DFT results

We ran GGA-PBEsol on Ge substituting for B in KBO2 [R-3c] (1 in 12) and found that its substitutional energy is 4.3 eV.